Simulation summary

According to PBEsol+SOC, Fe₂Si in P3̄m1 (ε_biax = -1% in the (0001) plane) has a calculated bandgap energy of 0.0 eV.
According to HSE03, AuPt₅ in P4/mmm has a stiffness matrix element C33 of 279.0 GPa, a stiffness matrix element C44 of 37.18 GPa, a Hill-averaged Poisson ratio of 0.418, a polycrystalline P-wave velocity of 3.779 km s⁻¹, a vt (polycrystal) of 1.420 km s⁻¹ and an elastic Debye temperature θD of 192.1 K.
At the r²SCAN level, Bi₂CuS₄ in C2/m shows a mean distance d_avg of the 2 nearest atoms from the Cu site of 2.262 Å.
At the r²SCAN level, Nb5WSi4 in P4/mmm shows a volume per atom of 16 Å³ per atom.
At the GGA-PBEsol level, Cu₄NiRu₅ in P3m1 shows a net magnetic moment μ of 0.0 μB/atom.
At the GGA-PBEsol level, PbGeSO₆ in P312 shows an electron effective mass of 0.38 m₀.
At the BLYP level, Al₆CuPt in P4/mmm (P = 3 GPa) shows a density of electronic states g(E) within roughly 0.2 eV on either side of the Fermi level of 0.349 states/eV per atom.
According to vdW-DF, CrP2 in P-6m2 has a Hill shear modulus of 67.63 GPa, a polycrystalline Young's modulus (Hill) of 170.3 GPa, a stiffness matrix element C11 of 157.7 GPa, a stiffness matrix element C12 of 76.61 GPa, a stiffness matrix element C13 of 65.37 GPa and a stiffness matrix element C33 of 398.5 GPa.